Simulation summary

We ran r²SCAN molecular dynamics on a recoiling Hf atom in HfO2 (monoclinic baddeleyite structure, axes a < b < c, β = 99°, bonded to 7 O, 192-atom cell at 0 K, kicked about 3° off [100], 33° from pointing at a bonded neighbour, on a line that passes 1.1 Å from the O atom 1.7 Å ahead, one trajectory after a recoil of 14.3 eV) and found that its number of surviving Hf vacancies is 0.00, its number of surviving O vacancies is 0.00, its residual misplaced atom count (interstitial, shifted or anti-site) is 1, its number of replacement atoms (excluding antisites) is 0.00 and its final PKA displacement is 1.3 Å.